Calculated properties

compound  symmetry  case  theory  remark  specific surface energy [J/m^2]
CaPtAl (0 1 0)  Pbcm, no. 57  7.5-Å-thick slab  r2SCAN+SOC  doubtful: it includes the strain energy of another functional's geometry  1.41
IrIn₂ (1 1 0)  Fm3̄m, no. 225  6.7-Å-thick slab  optB88-vdW  doubtful: it includes the strain energy of another functional's geometry  1.06
Ti5AlPb2  I4/mcm  (101) surface, 9.3 Å film  PBEsol  -  1.70
PbCd₄Te₅ (1 0 0)  Imm2, no. 44  6.9-Å-thick slab  r²SCAN  -  0.24
Mo3Pd2N  P4132  (001) surface, 10.2 Å film  HSE03  doubtful: it includes the strain energy of another functional's geometry  2.66
WNiAl  Cmmm  (010) surface, 14.7 Å film  r2SCAN+rVV10  -  3.63
SrIr₂In₂ (1 0 0)  P4/nmm, no. 129  4.5-Å-thick slab  r2SCAN+rVV10  doubtful: it includes the strain energy of another functional's geometry  0.96
alpha-Zr₂N₂S (112̄0)  -  7.2-Å-thick slab  HSE03  doubtful: it includes the strain energy of another functional's geometry  1.64
Co₂Pd₂Ni (1 1 0)  I4mm, no. 107  5.5-Å-thick slab  EAM (force field)  -  1.77
ScInCrF₆ (1 0 0)  C2, no. 5  5.8-Å-thick slab  SevenNet-l3i5 (machine-learned potential)  -  0.16
Co₅Pt₂ (0 0 1)  C2/m, no. 12  17.1-Å-thick slab  MACE-MPA-0 (machine-learned potential)  -  2.18
Ag₂GeSSe₂ (0 1 0)  Cmc2₁, no. 36  3.6-Å-thick slab  r2SCAN+rVV10  -  0.34
Mg₄Sc₅Al (1 1 0)  P4/mmm, no. 123  7.4-Å-thick slab  MACE-MPA-0 (machine-learned potential)  -  1.04
ScZr₂In₃ (1 0 0)  Cmmm, no. 65  6.6-Å-thick slab  HSE06  doubtful: it includes the strain energy of another functional's geometry  1.30
CaIn₃Bi₂ (0 0 1)  C2/c, no. 15  13.2-Å-thick slab  r2SCAN+SOC  doubtful: it includes the strain energy of another functional's geometry  0.40
Np₂Rh₂In (1 0 0)  P4/mbm, no. 127  11.2-Å-thick slab  PBEsol+D3(BJ)-ATM  doubtful: it includes the strain energy of another functional's geometry  2.37
V2MnRu3  P4/mmm  (101) surface, 8.5 Å film  PET-OMat-S (machine-learned potential)  not the ground state  2.58
CrIr₃ (0001)  P6₃/mmc, no. 194  4.3-Å-thick slab  PBEsol+SOC  doubtful: it includes the strain energy of another functional's geometry  2.83
Hf₂WSi₂ (1 0 0)  P4/mbm, no. 127  9.9-Å-thick slab  PET-OMat-S (machine-learned potential)  -  2.46
La4AsTe3  R-3m  (10-10) surface, 5.1 Å film  PBEsol  -  0.80
Ba3Pd4Zn4  I-43m  (100) surface, 7.9 Å film  r2SCAN+SOC  -  0.84
MgIn4Ga4  I4/mmm  (001) surface, 7.1 Å film  GAM  doubtful: it includes the strain energy of another functional's geometry  0.38
Ba₅P₄ (0 0 1)  Cmce, no. 64  16.7-Å-thick slab  mBEEF  doubtful: it includes the strain energy of another functional's geometry  0.38
SrBe₂N₂ (1 0 0)  I4/mcm, no. 140  8.4-Å-thick slab  PET-OMat-S (machine-learned potential)  -  1.95
Sc3Zn4Al2  C2/m  (110) surface, 7.7 Å film  TM  doubtful: it includes the strain energy of another functional's geometry  1.82
KSrBi  P63/mmc  (10-10) surface, 10.2 Å film  r²SCAN  -  0.84
Po  Pm-3m  (311) surface, 6.0 Å film  r²SCAN  -  0.22
NbSi  P213  (001) surface, 10.0 Å film  optB88-vdW  doubtful: it includes the strain energy of another functional's geometry  2.07
Heusler TiRu₂Si (1 1 0)  -  14.7-Å-thick slab  r²SCAN  -  2.70
Ti₂CoNi₂Si₄ (112̄0)  P3m1, no. 156  7.7-Å-thick slab  PBEsol  -  2.22
GeO₂ (0 1 0)  Cc, no. 9  13.4-Å-thick slab  PBEsol  doubtful: the cells may differ in a second way, such as a distortion that only some of them made, so their differences needn't come from the stated change  0.88
ScIrCoGa (1 1 0)  F4̄3m, no. 216  8.6-Å-thick slab  LDA  doubtful: it includes the strain energy of another functional's geometry  2.21